First-principles data

Task: estimate the optB86b-vdW result for PtNiB2 in Pmn21.
Answer: E_f -0.08 eV atom⁻¹

Q: What does LDA+SOC give for Zr2NbPd in P4/mmm (remark: doubtful: it includes the strain energy of another functional's geometry)?
A: The E_f is -0.34 eV atom⁻¹.

Q: What does MACE-MPA-0 (machine-learned potential) give for Zr2Ru3PdSi3 in Amm2?
A: The E_f is -0.79 eV atom⁻¹.

Task: estimate the PBEsol result for La2ScInO in P4/mmm.
Answer: E_f -1.45 eV atom⁻¹

Task: estimate the PBEsol result for GaHI in Immm, orthorhombic.
Answer: E_f -0.26 eV atom⁻¹

Q: What does SevenNet-0 (machine-learned potential) give for Mo3Ta2 in I4/mmm, tetragonal?
A: The E_f is -0.25 eV atom⁻¹.

Task: estimate the PET-OMat-S (machine-learned potential) result for Cu3Ni in P4/mmm, tetragonal.
Answer: E_f 0.01 eV atom⁻¹

Q: What does PBEsol give for SrAlPt2Ga4 in Amm2?
A: The E_f is -0.54 eV atom⁻¹.

Q: What does N12 give for AlScGa in P63/mmc?
A: The E_f is -0.41 eV atom⁻¹.

Task: estimate the optB88-vdW result for TaVGe4 in C2/m, monoclinic (remark: doubtful: it includes the strain energy of another functional's geometry).
Answer: E_f -0.06 eV atom⁻¹

Q: What does PBEsol give for La3AsPSe in C2/c?
A: The E_f is -1.77 eV atom⁻¹.

Q: What does PBEsol give for Cu2PdLa in R3m, rhombohedral?
A: The E_f is -0.33 eV atom⁻¹.

Task: estimate the HSE06 result for MgTi2Rh3 in P4/mmm (remark: doubtful: it includes the strain energy of another functional's geometry).
Answer: E_f -0.97 eV atom⁻¹

Task: estimate the optB88-vdW result for PtHf2S6 in P-3m1, trigonal.
Answer: E_f -1.44 eV atom⁻¹

Task: estimate the PET-MAD-S 1.6 (machine-learned potential) result for ScSrF5 in P-1, triclinic.
Answer: E_f -4.12 eV atom⁻¹

Q: What does LDA give for ordered Cd0.4Zn0.6S0.2Se0.8 in R3m, rhombohedral (remark: doubtful: it includes the strain energy of another functional's geometry)?
A: The E_f is -0.63 eV atom⁻¹.

Task: estimate the BLYP result for Y2IrIn in P4/mmm (remark: doubtful: it includes the strain energy of another functional's geometry).
Answer: E_f -0.74 eV atom⁻¹

Q: What does PBEsol give for Sn2Si3Ge3 in Cm?
A: The E_f is 0.06 eV atom⁻¹.

Task: estimate the PET-OMAD-S (machine-learned potential) result for Cd3S2Te in Cmc21, orthorhombic.
Answer: E_f -0.53 eV atom⁻¹

Q: What does PBEsol give for Cu6SnMoSe4S4 in Imm2?
A: The E_f is -0.37 eV atom⁻¹.

Task: estimate the LDA result for Heusler SnFeCo2 in Fm-3m, cubic.
Answer: E_f 0.00 eV atom⁻¹

Q: What does r2SCAN give for AlGa2In3P2As4 in P1, triclinic?
A: The E_f is -0.44 eV atom⁻¹.

Task: estimate the LAK result for Hg2Pt3 in P-3m1, trigonal (remark: doubtful: it includes the strain energy of another functional's geometry).
Answer: E_f 0.35 eV atom⁻¹

Task: estimate the r2SCAN+rVV10 result for NiCoPt2Ca2P4 in C222, orthorhombic (remark: doubtful: it includes the strain energy of another functional's geometry).
Answer: E_f -0.86 eV atom⁻¹

Task: estimate the PBEsol+D3(BJ) result for Al6AgLa in P4/mmm, tetragonal (remark: doubtful: it includes the strain energy of another functional's geometry).
Answer: E_f -0.20 eV atom⁻¹

Q: What does PBEsol give for HgPd3O6 in Cmmm, orthorhombic?
A: The E_f is -0.52 eV atom⁻¹.

Task: estimate the PET-MAD-S 1.6 (machine-learned potential) result for Cd2PbSSe2 in P-3m1, trigonal.
Answer: E_f -0.68 eV atom⁻¹

Task: estimate the HSE06 result for PtLa4 in P2/m, monoclinic.
Answer: E_f -0.45 eV atom⁻¹

Q: What does PBEsol give for BaGeF in R-3m?
A: The E_f is -2.21 eV atom⁻¹.

Task: estimate the BEEF-vdW result for ordered Cd0.5Zn0.5S0.25Te0.5Se0.25 in Pm, monoclinic.
Answer: E_f -0.54 eV atom⁻¹

Task: estimate the rMS-RPBEl result for ordered AlSi0.25Ge0.75P in Cm, monoclinic (remark: doubtful: the cell isn't fully relaxed).
Answer: E_f -0.37 eV atom⁻¹

Q: What does PBEsol give for ZrS in Cmcm, orthorhombic?
A: The E_f is -1.76 eV atom⁻¹.